DFT results

At the PBE0 level, SiGe5P8 [Pm, monoclinic] (at 4 gigapascals) shows a calculated direct band gap of 1.122 eV.
At the PW91 level, HfZrCN [P4/mmm, tetragonal] shows a near-Fermi-level density of states (DOS, window half-width ≈ 0.2 eV) of 0.239 states/eV per atom and an average Fermi velocity of 8.444 10⁵ m/s.